Calculated properties

| crystal | space group | method | lowest eigenvalue of the piezoelectric strain tensor d$_{3jk}$ (field along polar axis 3) [pC/N] | maximum thickness-shear electromechanical coupling coefficient k² [%] | maximum effective transverse piezoelectric coefficient e$_{31}$,f [C/m²] | maximum piezoelectric energy-harvesting FOM (e$_{31}$,f)²/(ε_0ε_r) [GPa] |
|---|---|---|---|---|---|---|
| wurtzite lithium bromide | P6$_3$mc | r²SCAN | -8.0 | 8.8 | 0.27 | 1.6 |